{"compound": "Cu4ZnLa", "space_group": "F-43m, #216", "system": "on the lattice of LaAuCu4", "method": "DFT (PBEsol)", "density of states within about 0.2 eV of the Fermi level [states/eV per atom]": 0.498, "Drude plasma energy (mean over directions) [eV]": 4.219, "resistivity times mean free path, ρλ (mean over directions) [10⁻¹⁶ Ω m²]": 12.47}
{"compound": "Sn8Au2NiCo", "space_group": "I4/mmm, #139", "method": "DFT (r2SCAN)", "volume [Å³/atom]": 22}